First-principles data

scalar-relativistic PBE0 run on isolated neutral Cr–Os atom pair, lowest-lying state found, measured from the free-atom dissociation limit (remark: not checked against measurements) finished: interatomic potential at 0.7 Å = 686.5 eV, interatomic potential at 0.8 Å = 384.1 eV, interatomic potential at 0.9 Å = 220.5 eV
scalar-relativistic ωB97M-V run on isolated neutral Al–P atom pair, lowest-lying state found, measured from the free-atom dissociation limit (remark: not checked against measurements) finished: interatomic potential at 0.9 Å = 75.68 eV, interatomic potential at 1 Å = 51.21 eV, interatomic potential at 1.1 Å = 35.09 eV, interatomic potential at 1.2 Å = 23.81 eV, interatomic potential at 1.3 Å = 15.63 eV, interatomic potential at 1.4 Å = 9.676 eV
scalar-relativistic ωB97M-V run on isolated neutral Zn–Lu atom pair, lowest-lying state found, measured from the free-atom dissociation limit (remark: not checked against measurements) finished: interatomic potential at 0.8 Å = 420.5 eV, interatomic potential at 0.9 Å = 250.9 eV, interatomic potential at 1 Å = 155.6 eV, interatomic potential at 1.1 Å = 98.83 eV, interatomic potential at 1.2 Å = 63.61 eV, interatomic potential at 1.3 Å = 41.62 eV
scalar-relativistic r2SCAN run on an isolated pair of neutral C and Ne atoms, lowest electronic state found, relative to the separate atoms (remark: not checked against measurements) finished: interatomic potential at 0.07 Å = 7914.7 eV, interatomic potential at 0.1 Å = 4734.2 eV, interatomic potential at 0.125 Å = 3328.5 eV, interatomic potential at 0.15 Å = 2444.5 eV, interatomic potential at 0.2 Å = 1451.2 eV, interatomic potential at 0.25 Å = 953.1 eV
scalar-relativistic ωB97M-V run on an isolated pair of neutral Hf atoms, lowest electronic state found, relative to the separate atoms (remark: not checked against measurements) finished: interatomic potential at 0.4 Å = 9853.6 eV, interatomic potential at 0.45 Å = 6841.8 eV, interatomic potential at 0.5 Å = 4835.6 eV, interatomic potential at 0.6 Å = 2475.2 eV, interatomic potential at 0.7 Å = 1320.1 eV, interatomic potential at 0.8 Å = 744.4 eV
scalar-relativistic CCSD(T) run on isolated neutral C–Os atom pair, lowest-lying state found, measured from the free-atom dissociation limit (remark: not checked against measurements; lacks spin-orbit coupling, which matters here) finished: interatomic potential at 1.4 Å = -3.380 eV, interatomic potential at 1.5 Å = -5.357 eV
scalar-relativistic PBE0 run on isolated neutral Cd–Au atom pair, lowest-lying state found, measured from the free-atom dissociation limit (remark: not checked against measurements) finished: interatomic potential at 0.9 Å = 483.6 eV, interatomic potential at 1 Å = 308.4 eV, interatomic potential at 1.1 Å = 200.0 eV, interatomic potential at 1.2 Å = 130.9 eV, interatomic potential at 1.3 Å = 86.28 eV, interatomic potential at 1.4 Å = 56.71 eV
scalar-relativistic r2SCAN run on isolated neutral Zn–Bi atom pair, lowest-lying state found, measured from the free-atom dissociation limit (remark: not checked against measurements; lacks spin-orbit coupling, which matters here) finished: interatomic potential at 1.8 Å = 5.989 eV, interatomic potential at 2 Å = 2.272 eV, interatomic potential at 2.2 Å = 0.761 eV, interatomic potential at 2.4 Å = 0.120 eV, interatomic potential at 2.6 Å = -0.230 eV, interatomic potential at 2.8 Å = -0.326 eV